Calculated properties

Ba4Hf2Zr2S11O in I4/mmm, tetragonal by LDA (remark: doubtful) => hole conductivity effective mass (directional harmonic mean) 0.581 m0
r-BN in R3m, sheet, 2 layers by rev-vdW-DF2 => hole conductivity effective mass (directional harmonic mean) 1.305 m0
Li2NbBiO6 in R3 by r²SCAN+rVV10 => hole conductivity effective mass (directional harmonic mean) 2.059 m0, Hill-averaged shear modulus GH 34.19 GPa, Young's modulus (Voigt–Reuss–Hill average) 89.64 GPa, maximum zone-centre phonon frequency ω_max of the modelled cell 731.7 cm⁻¹, Poisson's ratio νH in the Hill approximation 0.311, polycrystalline longitudinal sound velocity 4.601 km/s
Mg2CdC3N6 in C2/m, monoclinic by LDA => hole conductivity effective mass (directional harmonic mean) 0.988 m0
ordered Sn0.5Si0.5O2 in Cmmm, orthorhombic by TASK => hole conductivity effective mass (directional harmonic mean) 1.398 m0
In3GaSc2N6 in Cm by AM05 => hole conductivity effective mass (directional harmonic mean) 0.466 m0
ordered Hf0.25Ti0.25Zr0.5SiO4 in C2, monoclinic by PBE => hole conductivity effective mass (directional harmonic mean) 1.578 m0, Hill-averaged shear modulus GH 92.66 GPa, Young's modulus (Voigt–Reuss–Hill average) 243.2 GPa, maximum zone-centre phonon frequency ω_max of the modelled cell 887.4 cm⁻¹, excess enthalpy over a mechanical mixture of I-4 HfZrSi2O8 and I-4 TiZrSi2O8 3.241 meV atom⁻¹
Cd3InGaGeO8 in Cm by r2SCAN => hole conductivity effective mass (directional harmonic mean) 1.210 m0
MnNi2Cl6 in C2/m by vdW-DF-cx (remark: doubtful) => hole conductivity effective mass (directional harmonic mean) 1.784 m0
ZnGeSn2O6 in R3 by PBEsol => hole conductivity effective mass (directional harmonic mean) 1.878 m0, Hill-averaged shear modulus GH 51.90 GPa, Young's modulus (Voigt–Reuss–Hill average) 140.9 GPa, C11 247.1 GPa, C12 168.2 GPa, C13 118.2 GPa
CuI in P3m1 by LDA => hole conductivity effective mass (directional harmonic mean) 0.634 m0; vs lab value: CuI (γ, F-43m): hole mass = 1.4 m_e
MgZnHfSnO6 in R3, rhombohedral by PBEsol => hole conductivity effective mass (directional harmonic mean) 2.597 m0, Hill-averaged shear modulus GH 84.43 GPa, Young's modulus (Voigt–Reuss–Hill average) 218.3 GPa, C11 305.2 GPa, C12 132.1 GPa, C13 114.3 GPa
MgGeCS in Pmm2, orthorhombic by rSCAN (remark: doubtful) => hole conductivity effective mass (directional harmonic mean) 0.782 m0
SnSSe in Pm, monoclinic, atomically thin sheet, 2L by PBE+D3(BJ) => hole conductivity effective mass (directional harmonic mean) 0.342 m0
Bi3SbSe3Te3 in Pm, monoclinic, atomically thin sheet, number of layers: 1 by LDA => hole conductivity effective mass (directional harmonic mean) 0.478 m0
ordered Si0.25Ge0.75O2 in C2, monoclinic by PBE => hole conductivity effective mass (directional harmonic mean) 2.956 m0, excess enthalpy over a mechanical mixture of P41212 SiO2 and P41212 GeO2 7.586 meV atom⁻¹